First-principles data

Fm-3m TiN(100) on Cmc21 Sr2Nb2O7(010)
functional: r²SCAN+rVV10
shortest interatomic distance across the interface: 1.97 Å
interface dipole (ID): -0.783 eV

BAs (110) (F-43m) covered by BaMoO3 (110) (Pm-3m)
functional: r²SCAN+rVV10
shortest interatomic distance across the interface: 1.41 Å
interface dipole (ID): -1.89 eV

Bi2SiO5 (100) (Cmc2_1) covered by CdF2 (110) (Fm-3m)
functional: r²SCAN+rVV10
shortest interatomic distance across the interface: 2.24 Å
interface dipole (ID): -1.52 eV

AlN (0001)A (P6_3mc) covered by Sn (110) (I4_1/amd), lattice match 2
functional: r²SCAN+rVV10
shortest interatomic distance across the interface: 2.17 Å
interface dipole (ID): 1.98 eV

Pm-3m Ti3AlN(100) on Pm-3m KMgF3(100)
functional: r²SCAN+rVV10
shortest interatomic distance across the interface: 2.10 Å
interface dipole (ID): 1.78 eV

Mg4Ta2O9 (0001) (P-3c1) covered by Ta (111) (Im-3m)
functional: r²SCAN+rVV10
shortest interatomic distance across the interface: 2.12 Å
interface dipole (ID): 2.06 eV

MgO (100) (Fm-3m) covered by Ni3P (100) (I-4), lattice match 2
functional: r²SCAN+rVV10
shortest interatomic distance across the interface: 2.06 Å
interface dipole (ID): 1.84 eV

R-3m Bi3Se4(0001) on P4/nmm BiOF(001)
functional: r²SCAN+rVV10
shortest interatomic distance across the interface: 3.20 Å
interface dipole (ID): -0.163 eV

Fm-3m Co2MnSi(110) on P42/mnm ZnF2(100)
functional: r²SCAN+rVV10
shortest interatomic distance across the interface: 1.86 Å
interface dipole (ID): -1.44 eV

BN (0001) (P6_3/mmc) covered by NbPd3 (101) (I4/mmm)
functional: r²SCAN+rVV10
shortest interatomic distance across the interface: 2.29 Å
interface dipole (ID): 0.545 eV

Pm-3m LuMg(100) on Fm-3m MgO(100)
functional: r²SCAN+rVV10
shortest interatomic distance across the interface: 2.21 Å
interface dipole (ID): 2.13 eV

P63/mmc Co(0001) on R-3c AlF3(0001), fit 2
functional: r²SCAN+rVV10
shortest interatomic distance across the interface: 2.05 Å
interface dipole (ID): -2.06 eV

P-31m Li2ZrF6(10-10) on P41212 SiO2(100)
functional: r²SCAN+rVV10
shortest interatomic distance across the interface: 1.67 Å

HfZrO4 (101) (P-1) [baddeleyite (-101)] covered by Pt (100) (Fm-3m)
functional: r²SCAN+rVV10
shortest interatomic distance across the interface: 1.97 Å
interface dipole (ID): 0.874 eV

LiBr (100) (Fm-3m) covered by Ba3SnO (100) (Pm-3m)
functional: r²SCAN+rVV10
shortest interatomic distance across the interface: 3.39 Å
interface dipole (ID): 0.642 eV

P-62m TaN(10-11) on Pna21 ZnSiN2(010)
functional: r²SCAN+rVV10
shortest interatomic distance across the interface: 1.78 Å
interface dipole (ID): 0.132 eV